crystal & symmetry & system & theory & work function [eV] \\
\hline
Ru-Mn-Al compound Ru2MnAl & Fm-3m & (331) face & DFT-r2SCAN & 4.47 \\